We ran r2SCAN with HSE06 band edges on Ni at the Al position in ordered Ga₀.₁₂₅Al₀.₈₇₅N (Cm) (an ordered alloy, on the 2a site with 4 N neighbours at a mean 1.90 Å, in the growth that favours it most, with chemical potentials relative to the elements of -0.66 eV for Ni and -2.23 eV for Al) (remark: the defect may not keep this charge in a larger cell; an unsure finite-size correction; not checked against measurements) and found that its formation energy in the +3 charge state with the Fermi level at the valence band maximum is 3.18 eV. We ran r2SCAN with HSE06 band edges on interstitial C in anatase (TiO₂) (in the growth that favours it most, with chemical potentials relative to the elements of 0 eV for C) (remark: a lower state may be missing; not checked against measurements) and found that its formation energy in the +4 charge state with the Fermi level at the valence band maximum is -8.93 eV, its formation energy in the +2 charge state with the Fermi level at the valence band maximum is -1.77 eV, its formation energy in the 0 charge state with the Fermi level at the valence band maximum is 5.05 eV and its formation energy ΔE_f with the Fermi level at the center of the bandgap is -1.67 eV. When La at the Ca position in CaF₂ (Fm3̄m) (in the growth that favours it most, with chemical potentials relative to the elements of 0 eV for La and -0.7 eV for Ca) is calculated with r2SCAN with HSE06 band edges (remark: not checked against measurements), the formation energy in the +1 charge state with the Fermi level at the valence band maximum is -6.85 eV and the formation energy ΔE_f with the Fermi level at the center of the bandgap is -2.12 eV. When interstitial Na in ordered In₀.₁₂₅Al₀.₈₇₅N (Cm) (an ordered alloy, with chemical potentials relative to the elements of -0.84 eV for Na) is calculated with r2SCAN with HSE06 band edges + a hydrogenic model with r2SCAN's band mass (remark: a lower state may be missing; not checked against measurements), the formation energy in the 0 charge state with the Fermi level at the valence band maximum is 6.40 eV. We ran r2SCAN with HSE06 band edges on interstitial Ag in rutile SnO₂ (P4₂/mnm) (in the growth that favours it most, with chemical potentials relative to the elements of 0 eV for Ag) (remark: a lower state may be missing; an unsure finite-size correction; not checked against measurements) and found that its formation energy in the +3 charge state with the Fermi level at the valence band maximum is -0.26 eV. When P at the Si position in 4H-SiC (on the 2a site with 4 C neighbours at a mean 1.88 Å, in the growth that favours it most, with chemical potentials relative to the elements of 0 eV for P and -0.59 eV for Si) is calculated with r2SCAN with HSE06 band edges (remark: not checked against measurements), the formation energy in the +1 charge state with the Fermi level at the valence band maximum is -1.34 eV and the formation energy ΔE_f with the Fermi level at the center of the bandgap is 0.23 eV. We ran r2SCAN+rVV10 with HSE06 band edges on Ge at the In position in cubic InAs (F4̄3m) (in the growth that favours it most, with chemical potentials relative to the elements of -0.04 eV for Ge and -0.66 eV for In) (remark: not checked against measurements) and found that its formation energy in the +1 charge state with the Fermi level at the valence band maximum is -0.15 eV and its formation energy ΔE_f with the Fermi level at the center of the bandgap is 0.06 eV. When Be at the Si position in sinoite (Si₂ON₂) (in the growth that favours it most, with chemical potentials relative to the elements of -2.09 eV for Be and -1.6 eV for Si) is calculated with r2SCAN with HSE06 band edges (remark: an unsure finite-size correction; not checked against measurements), the formation energy in the -2 charge state with the Fermi level at the valence band maximum is 8.94 eV and the formation energy ΔE_f with the Fermi level at the center of the bandgap is 2.33 eV. When In at the Y position in trigonal YOF (in the growth that favours it most, with chemical potentials relative to the elements of -0.02 eV for In and -5.3 eV for Y) is calculated with r2SCAN with HSE06 band edges (remark: not checked against measurements), the formation energy in the 0 charge state with the Fermi level at the valence band maximum is 0.80 eV, the formation energy in the -1 charge state with the Fermi level at the valence band maximum is 5.87 eV, the formation energy in the -2 charge state with the Fermi level at the valence band maximum is 10.81 eV and the formation energy ΔE_f with the Fermi level at the center of the bandgap is 0.80 eV. We ran r2SCAN with HSE06 band edges + a polaron self-interaction correction on Ge at the Ti position in tetragonal BaTiO₃ (in the growth that favours it most, with chemical potentials relative to the elements of 0 eV for Ge and -4.54 eV for Ti) (remark: the perfect host is probably unstable at 0 K; not checked against measurements) and found that its formation energy in the +1 charge state with the Fermi level at the valence band maximum is 0.27 eV. We ran r2SCAN with HSE06 band edges on As at the Ta position in orthorhombic Ta₃N₅ (on the 8f site with 6 N neighbours at a mean 2.09 Å, with chemical potentials relative to the elements of 0 eV for As and -1.68 eV for Ta) (remark: not checked against measurements) and found that its formation energy in the +3 charge state with the Fermi level at the valence band maximum is 2.30 eV, its formation energy in the +2 charge state with the Fermi level at the valence band maximum is 3.69 eV and its formation energy in the -1 charge state with the Fermi level at the valence band maximum is 6.18 eV. When La on Li's site in ferroelectric LiNbO3 (R3c) (in the growth that favours it most, with chemical potentials relative to the elements of -4.72 eV for La and -1.75 eV for Li) is calculated with r2SCAN with HSE06 band edges (remark: not checked against measurements), the formation energy in the +3 charge state with the Fermi level at the valence band maximum is -6.78 eV, the formation energy in the +2 charge state with the Fermi level at the valence band maximum is -6.05 eV and the formation energy ΔE_f with the Fermi level at the center of the bandgap is -1.02 eV. When interstitial P in monoclinic As₂Se₃ (in the growth that favours it most, with chemical potentials relative to the elements of 0 eV for P) is calculated with r2SCAN+rVV10 with HSE06 band edges (remark: a lower state may be missing; not checked against measurements), the formation energy in the -3 charge state with the Fermi level at the valence band maximum is 5.90 eV and the formation energy ΔE_f with the Fermi level at the center of the bandgap is 1.49 eV. When Sb at the Zn position in zinc blende ZnTe (in the growth that favours it most, with chemical potentials relative to the elements of 0 eV for Sb and -0.85 eV for Zn) is calculated with r2SCAN+rVV10 with HSE06 band edges (remark: a lower state may be missing; not checked against measurements), the formation energy in the -3 charge state with the Fermi level at the valence band maximum is 8.34 eV. We ran r2SCAN with HSE06 band edges on N at the As position in zinc blende GaAs (in the growth that favours it most, with chemical potentials relative to the elements of -1.03 eV for N and -0.64 eV for As) (remark: not checked against measurements) and found that its formation energy in the 0 charge state with the Fermi level at the valence band maximum is 1.80 eV, its formation energy in the -1 charge state with the Fermi level at the valence band maximum is 3.28 eV and its formation energy ΔE_f with the Fermi level at the center of the bandgap is 1.80 eV. We ran r2SCAN with HSE06 band edges on interstitial O in α-AlF₃ (in the growth that favours it most, with chemical potentials relative to the elements of -1.1 eV for O) (remark: a lower state may be missing; not checked against measurements) and found that its formation energy in the +1 charge state with the Fermi level at the valence band maximum is 2.17 eV, its formation energy in the 0 charge state with the Fermi level at the valence band maximum is 4.13 eV, its formation energy in the -1 charge state with the Fermi level at the valence band maximum is 10.16 eV and its formation energy ΔE_f with the Fermi level at the center of the bandgap is 4.13 eV.